At the LC-ωPBE level, lithium at the copper position in monoclinic H₂CuSe₂O₆ [P2₁/c, #14] (1 out of 4) (remark: not the ground state) shows a theoretical electronic gap between occupied and empty levels of 3.619 eV, a net spin magnetic moment per cell of 4 Bohr magnetons and a maximum site-projected spin moment of 0.767 Bohr magnetons.
According to DFT-HSE06, a neutral molybdenum vacancy in trigonal CsFeMo₂O₈ [P3̄m1, #164] (cell size N_atoms = 36) (remark: not the ground state) has a theoretical electronic gap between occupied and empty levels of 2.922 eV, a net spin magnetic moment per cell of 15 Bohr magnetons and a maximum site-projected spin moment of 4.133 Bohr magnetons.
According to DSH, lead at the indium position (next to 1 As and 3 P) in trigonal In₂Ga₄PAs₅ [P3m1, #156] (1 out of 8) has a theoretical electronic gap between occupied and empty levels of 0.000 eV.
According to DFT-HSE06, gallium at the cadmium position in orthorhombic Pb₃CdSeTe₃ [Pmmm, #47] (1 out of 4) has a theoretical electronic gap between occupied and empty levels of 0.000 eV.
According to DD-RSH-CAM, Cu2HgI4 [P-42m] has a theoretical electronic gap between occupied and empty levels of 2.054 eV.
At the HSE06+D3(BJ) level, lead at the arsenic position (3-fold site) in rhombohedral As₄Se₃ [R3̄m, #166] (1 out of 28) shows a theoretical electronic gap between occupied and empty levels of 0.000 eV.
At the HISS level, tin at the bismuth position (site 2 of 2) in rhombohedral CaBi₂ZrO₆ [R3, #146] (1 out of 8) shows a theoretical electronic gap between occupied and empty levels of 1.968 eV, a net spin magnetic moment per cell of 1 Bohr magnetons and a maximum site-projected spin moment of 0.197 Bohr magnetons.
According to DD-r2SCANH, titanium at the gallium position in orthorhombic In₃GaP₃As [Amm2, #38] (1 out of 4) has a theoretical electronic gap between occupied and empty levels of 1.253 eV, a net spin magnetic moment per cell of 1 Bohr magnetons and a maximum site-projected spin moment of 0.843 Bohr magnetons.
At the DSH level, a neutral oxygen vacancy in rhombohedral TlCoB₂O₆ [R3̄, #148] (cell size N_atoms = 30) shows a theoretical electronic gap between occupied and empty levels of 2.632 eV, a net spin magnetic moment per cell of 10 Bohr magnetons and a maximum site-projected spin moment of 3.366 Bohr magnetons.
At the r2SCAN+D3(BJ)-ATM level, bismuth at the selenium position (site 2 of 3) in monoclinic HfSe₃ [P2₁/m, #11] (1 out of 24) shows a theoretical electronic gap between occupied and empty levels of 0.000 eV.
According to DFT-r2SCAN, monoclinic BaLaNiBiO₆ [Cm, #8] has a theoretical electronic gap between occupied and empty levels of 0.098 eV.
According to DFT-HSE06, germanium at the arsenic position in rhombohedral Fr₃Cu₃As₂ [R3̄m, #166] (1 out of 8) has a theoretical electronic gap between occupied and empty levels of 0.685 eV, a net spin magnetic moment per cell of 1 Bohr magnetons and a maximum site-projected spin moment of 0.181 Bohr magnetons.
According to DFT-PBEsol, O substituting for F (next to 1 Ca and 2 V) in CaVF4 [I41md] (1 in 16) has a theoretical electronic gap between occupied and empty levels of 0.335 eV.
At the DFT-HSE06 level, a neutral bromine vacancy in monoclinic Sb₄O₅Br₂ [P2₁/c, #14] (cell size N_atoms = 44) shows a theoretical electronic gap between occupied and empty levels of 1.604 eV, a net spin magnetic moment per cell of 1 Bohr magnetons and a maximum site-projected spin moment of 0.153 Bohr magnetons.
At the DFT-HSE06 level, titanium at the hafnium position in a sheet of HfZrS₂Te₂ (1 out of 6) shows a theoretical electronic gap between occupied and empty levels of 0.021 eV.
According to DD-r2SCANH, a neutral Ti vacancy in ZnTiF6 [P-31c] (48-atom cell) has a theoretical electronic gap between occupied and empty levels of 5.975 eV, a net spin magnetic moment per cell of 4 Bohr magnetons and a maximum site-projected spin moment of 0.854 Bohr magnetons.